Simulation summary

compound	method	minimum adatom–Re distance in the ground-state adsorption geometry [Å]	perpendicular height over the clean surface's highest atom, in the most favorable site [Å]	QTAIM (Bader) charge at the minimum-energy site [e]	absolute Hirshfeld spin moment of the adatom at its most stable site [μ_B]	hcp-hollow energy minus fcc-hollow energy [eV]
a single Cl adatom on Re(0001)	r2SCAN+rVV10	2.50	1.92	-0.55	0.00	-0.121